Simulation summary

compound, space group, theory, calculated energy band gap [eV]
IrAl₆Si₂, "P-62m, #189", MS-B86bl, 0.00